DFT results

Within DFT (PBE), tetragonal InGaY2N4 (No. 82) (at 10 GPa) is found to have a calculated band gap of 1.9 eV.